{"compound": "InGa5S6", "space_group": "P3m1", "system": "Pb substituting for In, 1 in 4", "method": "r2SCAN+D3(BJ)", "remark": "doubtful: the moment doesn't fit the electron count, so bands are partly filled on this k-mesh", "net spin moment of the cell [μB]": 0.778, "largest spin moment on one atom [μB]": 0.154}
{"compound": "TiIrZn2(110) slab", "space_group": "F-43m", "system": "slab thickness = 12.9 Å", "method": "r2SCAN", "remark": "doubtful: the cells may differ in a second way, such as a distortion that only some of them made, so their differences needn't come from the stated change", "density of states within about 0.2 eV of the Fermi level [states/eV per atom]": 0.575}
{"compound": "Ni2B", "space_group": "I4/mcm", "system": "Sc incorporated on the Ni sublattice (Sc_Ni), 1 of 16 replaced", "method": "PBEsol", "density of states within about 0.4 eV of the Fermi level [states/eV per atom]": 0.564}
{"compound": "Li2Si3GeAs6", "space_group": "P1", "method": "LDA", "remark": "doubtful: it includes the strain energy of another functional's geometry", "energy of mixing from LiGe2As3 and LiSi2As3 in the Imm2 structure [meV/atom]": -0.067}
{"compound": "WTiMo2Se7S", "space_group": "P1", "system": "distant pair", "method": "rev-vdW-DF2", "remark": "doubtful: it includes the strain energy of another functional's geometry", "interaction energy of the pair (negative for attraction) [eV]": 0.087}
{"compound": "Hf2Zr3C2N3", "space_group": "Cm", "system": "neutral Zr-site vacancy (V_Zr) (next to 3 C and 3 N), 30-atom simulation cell, with respect to the elemental phases", "method": "PBEsol", "defect formation energy [eV]": 6.07}
{"compound": "V4AuC2S", "space_group": "P-6m2", "system": "Ni incorporated on the vanadium sublattice (Ni_V) (site 2 of 2), 1 of 16 replaced", "method": "r2SCAN", "substitution energy [eV]": 1.72}
{"compound": "Mg6ZnIn2", "space_group": "P-62m", "method": "MVS", "computed band gap [eV]": 0.00}
{"compound": "Zr6Bi2As", "space_group": "P31m", "system": "Hf incorporated on the Zr sublattice (Hf_Zr) (11-fold site), 1 of 18 replaced", "method": "PBEsol", "density of states within about 0.4 eV of the Fermi level [states/eV per atom]": 0.836}
{"compound": "Cs2WBr6(111) slab", "space_group": "Fm-3m", "system": "slab thickness = 12.2 Å", "method": "HSE03", "remark": "doubtful: the cells may be in different spin or electronic states, so their differences needn't come from the stated change", "density of states within about 0.2 eV of the Fermi level [states/eV per atom]": 1.039}
{"compound": "CsC2N5(001) slab", "space_group": "C2/c", "system": "slab thickness = 9.0 Å", "method": "r2SCAN", "ionization energy [eV]": 6.83}
{"compound": "W2MoCo3", "space_group": "Pmm2", "system": "neutral Mo-on-W antisite (Mo_W) (next to 9 Co, 1 Mo and 2 W), supercell of 36 atoms", "method": "PBEsol", "density of states within about 0.4 eV of the Fermi level [states/eV per atom]": 1.180}